added Rh atom in a-ZrSiO4, Fermi level at mid-gap by PBEsol on r2SCAN geometries (remark: not checked against measurements; a learned potential made the glass) => charge state with the lowest formation energy 1 e
added Ni atom in a-Zr2Al2O7, Fermi level at mid-gap by HSE06 on r2SCAN geometries (remark: not checked against measurements; a learned potential made the glass) => charge state with the lowest formation energy 2 e